Computed values

proton-transfer transition state of the gas-phase ligand exchange Al(CH₃)₂Cl + CH₃C(O)OH → Al(CH₃C(O)O)(CH₃)₂ + HCl, singlet-state reaction / ωB97X-D3(BJ) / distance between the H and Cl atoms of the bond being made: 1.31 angstrom / Mayer's bond order for the nascent hydrogen-chlorine bond: 0.89
prereaction complex for gas-phase formation of CuBr and HCl from CuCl and HBr by protonolysis, spin multiplicity 1 / ωB97X-D3(BJ) / H–Cl distance (bond formed in the reaction): 4.80 angstrom / MBO of the H–Cl bond that forms in the reaction: 0.00